Simulation summary

* TiPd₂NiGe₂ (space group P-4m2): PBEsol computed band gap 0.0 eV